Calculated properties

r2SCAN meta-GGA predicts that Sr3Ca3Ru4O14 in P1 has a bulk modulus of 162 GPa.
G0W0 from r2SCAN, with spin-orbit coupling where it matters, averaged at 300 K, over all directions gives HfGeO$_4$ in I4$_1$/amd a mean hole mass by G0W0 of 2.52 mₑ.